Computed values

r²SCAN+rVV10 run on Ge1 Mn1 Ni1 Si1 Ti2 (Pmn2_1), (103) facet finished: surface energy = 2.25 J/m2
the RPA on the bulk modulus (on r²SCAN's orbitals) run on Ni1 Y1 Zn4 (Cccm) finished: bulk modulus by the RPA = 99 GPa
r²SCAN run on In1 O5 Rh1 Ti1 (P1) finished: density = 6.12 g/cm³, energy above competing phases = 53 meV/atom, cohesive energy = 5.39 eV/atom
r²SCAN run on B5 C1 Si1 (Cm) finished: formation energy = -0.03 eV/atom